Simulation summary

## Mn7As2P2 (space group Amm2)
GGA-PBEsol results
magnetic moment: 1.1 μ_B/atom

## Sc4SbS3 (space group P63/mmc), neutral Sc antisite on the Sb site, cell size N_atoms = 48
GGA-PBEsol results
average DOS within approximately ±0.4 eV of the Fermi level: 0.527 states/eV per atom

## BaCaFe2O6 (space group P4/mmm)
WC results
average DOS within approximately ±0.4 eV of the Fermi level: 0.244 states/eV per atom
near-E_F spin polarization: -30.80 %
highest spin moment of any atom: 2.843 μB

## BaInGe (space group P3m1), (11-20) surface, 6.8 Å film
GGA-PBEsol results
specific surface energy: 0.7 J/m^2